Computed values

- InGaZnO$_{4}$ (amorphous, low density, 4.75 g/cm³), Zn atom (bonded to 4 O at 1.91 to 2.07 Å), quenched, defect-free, sample ID 1: LAK on r2SCAN geometries (remark: such values missed their lab check; a learned potential made the glass) quadrupole coupling C_Q of ⁶⁷Zn -12.0 MHz